First-principles data

FeCo2Ni (P4/mmm) by LAK => density of states N(E) averaged over approximately EF ± 0.2 eV 0.625 states/eV per atom, mean Fermi speed 4.588 10⁵ m/s, spin polarization near the Fermi level -64.54 %, maximum local spin moment 2.969 μ_B
ordered Ge1.5Si1.5N4 (P-6), under biaxial strain of +2.4% in the (0001) plane by DFT (PBE) => E_strain 18.11 meV atom⁻¹, avg. in-plane stress (+ = tension) 10.31 GPa
ScCu2InO4 (P-3m1) by DFT (PBE) => ρ_calc 5.326 g/cc, mean nearest-neighbour distance 1.927 angstrom, cell length a 3.302 angstrom, c lattice constant 11.59 angstrom, ⟨dNN⟩ (In site, 6-fold coordination) 2.200 angstrom
Y2Sc3N5 (R-3m), under biaxial strain of +0.5% in the (0001) plane by DFT-LDA => cell length a 3.266 angstrom, c lattice constant 39.69 angstrom, ρ_calc 5.201 g/cc, mean nearest-neighbour distance 2.285 angstrom, shortest Y–X distance (X in the first shell) 2.361 angstrom, distance from Y to its farthest first-shell neighbor 2.361 angstrom
rhenium trioxide (P6322), under biaxial strain of +1.5% in the (0001) plane by MACE-MPA-0 (machine-learned potential) => frequency of the lowest Γ-point optical mode (negative values denote imaginary frequencies) 174.0 cm-1
Pd (Fm-3m) by AM05 => density of states at the Fermi level 2.419 states/eV per atom, mean Fermi speed 2.703 10⁵ m/s, Voigt–Reuss–Hill shear modulus 56.47 GPa, E_Hill 155.1 GPa, elastic constant C11 247.8 GPa, elastic constant C12 183.1 GPa [lab value: shear modulus 44.1 GPa (polycrystal, 293 K), Young's modulus 112 GPa (in tension), C11 227.1 GPa (single crystal, 300 K), C12 176.04 GPa (single crystal, 300 K)]
K2CrO4 (Cmcm) by DFT (PBE) => computed lowest direct bandgap 3.041 eV
Cs2SrV4O12 (P4/mmm), ε_[001] = -1.5%, uniaxial by AM05 => hole eff. mass (directional harmonic avg.) 2.502 m_e